tetragonal CsAgF2 in P4/mmm, tetragonal
functional: PBE
hole mass (harmonic mean over directions): 1.925 m_e

monoclinic Pb2P2O7 in P2_1/c, monoclinic, biaxially strained by +4.5% in the (001) plane, cell otherwise fixed
functional: PBEsol
hole mass (harmonic mean over directions): 1.253 m_e
energy relative to the unstrained cell: 10.28 meV/atom
mean in-plane stress, positive in tension: 2.331 GPa

rhombohedral Li7NbO6 in R3, rhombohedral, biaxially strained by +3% in the (10-10) plane
functional: PBEsol
remark: doubtful
hole mass (harmonic mean over directions): 1.311 m_e

MgCu2SiSe4 in Pmn21, -1.5% uniaxial strain along [100]
functional: revTPSS
hole mass (harmonic mean over directions): 0.473 m_e

ZrWO5 in I4mm, at 7.5 GPa
functional: LDA
remark: doubtful
hole mass (harmonic mean over directions): 1.554 m_e

orthorhombic Pb3SeO6 in Cmcm, orthorhombic
functional: r2SCAN+rVV10
remark: doubtful
hole mass (harmonic mean over directions): 4.150 m_e

PbSnI4 in R-3m, +1% biaxial strain in the (0001) plane
functional: rev-vdW-DF2
hole mass (harmonic mean over directions): 0.884 m_e
energy relative to the unstrained cell: 0.686 meV/atom
mean in-plane stress, positive in tension: 0.263 GPa

monoclinic InAsAlN3 in P2_1, monoclinic
functional: RPBE
hole mass (harmonic mean over directions): 1.677 m_e

orthorhombic HfTi2O6 in C222, orthorhombic
functional: PBEsol
remark: doubtful
hole mass (harmonic mean over directions): 1.750 m_e

cubic ordered Cd0.5Zn0.5Ga2O4 in F-43m, cubic, biaxially strained by -3.6% in the (110) plane
functional: PBEsol
remark: doubtful
hole mass (harmonic mean over directions): 1.775 m_e

α-Al2O3 in R-3c, rhombohedral, biaxially strained by -3.6% in the (0001) plane, cell otherwise fixed
functional: optB88-vdW
hole mass (harmonic mean over directions): 1.284 m_e
energy relative to the unstrained cell: 43.73 meV/atom
mean in-plane stress, positive in tension: -23.80 GPa

cubic ordered Ge0.5Sn2.5N4 in F-43m, cubic, under uniaxial strain of -1.5% in the [001] direction
functional: PBEsol
remark: doubtful
hole mass (harmonic mean over directions): 0.746 m_e